DFT results

Formula & Space group & Method & Formation energy [eV per atom] \\
\hline
chromium zirconium telluride CrZrTe₄ & P2/m, No. 10 & r2SCAN+rVV10 & -0.68 \\
Zr-Pd-Zn compound Zr₃Pd₄Zn₂ & C2/m, No. 12 & r2SCAN & -0.60 \\
C12H9NO3 & P-1 & r2SCAN+rVV10 & 0.03 \\
Ta-Ir-Zn compound TaIr₂Zn & Pmmm, No. 47 & r2SCAN & -0.58 \\
Ni-Ir-Zn compound NiIr₃Zn₄ & I4/mmm, No. 139 & r2SCAN & -0.21 \\
YCo2GeSi & I4mm & r2SCAN & -0.66 \\
La₅Ge₃N₉ & Aea2, No. 41 & r2SCAN & -1.08 \\
NiTeSe₂ & R-3m, No. 166 & r2SCAN & -0.16 \\
Mg4PdSb & C2/c & r2SCAN & -0.39 \\
C14 HoMg₂ & - & r2SCAN & -0.09 \\
Na₃V(SO₄)₃ & P-1, No. 2 & r2SCAN+U & -1.98 \\
barium palladium arsenide BaPd₃As & P4/nmm, No. 129 & r2SCAN & -0.74 \\